When an O atom (bonded to 1 Ga and 2 Zn; 3.55 Å from the defect) at interstitial H (charge -1; as a hydroxyl; nearest metals Zn at 2.4 Å, In at 2.5 Å, In at 2.5 Å, In at 2.6 Å and Ga at 2.9 Å) in low-density a-InGaZnO4 (ρ = 5.53 g/cm³) is calculated with HSE06 on r2SCAN geometries (remark: such values missed their lab check; a learned potential made the glass; it may ionize in a larger cell; metals trap two of the electrons, and in HSE06 such forms are almost never as stable as charge +1), the electric quadrupole coupling constant C_Q of the O-17 nucleus is 5.63 MHz. When an O atom (bonded to 1 In, 1 Ga and 2 Zn; 2.50 Å from the defect) at an O vacancy holding two H (charge 0; as two H on metals; the missing O was bonded to 1 In and 3 Zn; nearest metals Zn at 1.8 Å, In at 2.1 Å, Zn at 2.1 Å, Zn at 2.6 Å and Zn at 3.5 Å) in amorphous oxide with a metal composition of In:Ga:Zn = 1:1:2 is calculated with HSE06 on r2SCAN geometries (remark: such values missed their lab check; a learned potential made the glass), the electric quadrupole coupling constant C_Q of the O-17 nucleus is 4.41 MHz.